LaYNb2O8 (space group C2) by DFT-LDA -> ΔHf -3.49 eV per atom
RuCrN2 (space group P3m1) by DFT (PBEsol) (remark: doubtful: it includes the strain energy of another functional's geometry) -> ΔHf -0.17 eV per atom
SrSc2Si2 (space group P4mm) by MS2 (remark: doubtful: it includes the strain energy of another functional's geometry) -> ΔHf -0.32 eV per atom
SeS (space group P1), P1 order with 33% unlike pairs by PBEsol+D3 -> ΔHf -0.06 eV per atom
Co2Ni2VSi3 (space group Pm) by DFT (PBE) -> ΔHf -0.42 eV per atom
ZnGeN2 (space group P-6m2) by r²SCAN+D3(BJ)-ATM -> ΔHf 0.65 eV per atom
B2AlAsSb2 (space group P3m1) by MACE-MPA-0 (machine-learned potential) -> ΔHf 0.15 eV per atom
RuIr (space group P-6m2) by rSCAN -> ΔHf -0.02 eV per atom
Sr4ScNbO8 (space group C2/m) by DFT (PBE) -> ΔHf -3.02 eV per atom
HfZrW2Mo2 (space group Imm2) by WC (remark: doubtful: it includes the strain energy of another functional's geometry) -> ΔHf -0.15 eV per atom
CrMoO6 (space group P4/n) by revPBE (remark: doubtful: it includes the strain energy of another functional's geometry) -> ΔHf -1.56 eV per atom
Mn2NiLiSb2 (space group R3m) by PET-OMat-S (machine-learned potential) -> ΔHf -0.07 eV per atom